Simulation summary

Crystal & Space group & Case & Functional & Result \\
\hline
hexagonal PtMg & P6$_3$/mmc & - & r²SCAN & bulk modulus 131 GPa \\
BaHfTe3 & Pnma & - & r²SCAN & energy of formation -1.43 eV per atom \\
rhombohedral Ru$_3$Sr$_5$H$_{16}$ & R3m & gap: HSE06, wavelength: 589, thickness: 500 & r2SCAN with independent particles and HSE06's gap, at 589 nm & refractive index at 589 nm, if that lies below the direct gap 2.13; birefringence at 589 nm, if that lies below the direct gap 0.000 \\
BaCuAs & P63/mmc & - & r2SCAN+rVV10 & energy of formation -0.91 eV per atom \\
tetragonal CaCs$_2$At$_2$I$_2$ & I4/mmm & - & r2SCAN+rVV10 & energy of formation -1.71 eV per atom \\
monoclinic La$_{23}$TcO$_{47}$S & Pm & - & r²SCAN & energy of formation -3.03 eV per atom \\
tetragonal Rh$_4$ScSi$_2$ & P4$_2$/mnm & - & PBEsol & energy of formation -0.85 eV per atom \\
monoclinic ReTaO$_6$ & P2$_1$ & silver at an interstitial site & r²SCAN & volume that one added Ag atom takes up 22.5 Å³; change of the cell's net moment with one Ag atom added 0.00 μB \\